First-principles data

[RPBE] a 6-atom Al cluster on bare TiC(100), lowest form found, unreacted with the surface (remark: the same calculation in r2SCAN+rVV10 missed its lab check; a much lower form may have been missed; a larger cell may hold a lower, longer shape): energy to detach one atom as an isolated adatom = 1.52 eV